{"compound": "clean Cu(111) surface", "system": "surface Cu atom (bonded to 9 Cu, and to O of the adsorbate; 0.1 Å above the adsorbate-free surface's top heavy atom; one of 2 alike) beside reacted WO2Cl2 (split into ClO2W (on Cu) and Cl (on Cu)), coverage 1.14 per nm²", "method": "RPBE ΔSCF on r2SCAN+rVV10 geometries", "remark": "its lab check passed, but had no case like this; other products may be lower", "core-level Cu 2p3/2 binding energy (from the Fermi level, calibrated to one measured line) [eV]": 932.66, "core-level Cu 2p3/2 binding-energy shift (relative to the substrate's own line) [eV]": -0.15}
{"compound": "pristine Cu2O(111)", "system": "surface Cu atom (bonded to H and O, and to Si of the adsorbate; 0.6 Å below the adsorbate-free surface's top heavy atom; one of 2 alike) beside reacted Si2H6 (split into SiH3 (on Cu and O) and SiH3 (on Cu)), coverage 0.81 per nm²", "method": "HSE06 ΔSCF on r2SCAN+rVV10 geometries", "remark": "its lab check passed, but had no case like this; another termination may be more stable; the surface is metastable, as it has a lower form; includes a rearrangement of the slab; its calibration, in a metal, may not carry over; other products may be lower; less sure for a transition metal in a compound", "core-level Cu 2p3/2 binding energy (from the vacuum level of the adsorbate-free surface, calibrated to one measured line) [eV]": 938.37}